| Compound | Space group | Functional | Density of states at the Fermi energy [per eV per atom] |
|---|---|---|---|
| orthorhombic Al1 Nb1 Zn1 | Amm2 | r²SCAN | 0.22 |
| monoclinic Mn1 Ni3 | C2/m | r²SCAN | 0.76 |
| cubic antiperovskite Mn3InN | - | r²SCAN | 0.52 |
| Sc2Pt2In3Ge | Cm | r²SCAN | 0.25 |
| LaPd2Ga2 | P4/nmm | r²SCAN | 0.65 |
| orthorhombic Ba2 Ge2 Sn1 | Cmmm | r²SCAN | 0.35 |
| Ca2MnCu3Ge4 | P-4m2 | r²SCAN | 0.33 |
| tetragonal Ba2 Mg1 Sn7 | P-4m2 | r²SCAN | 0.38 |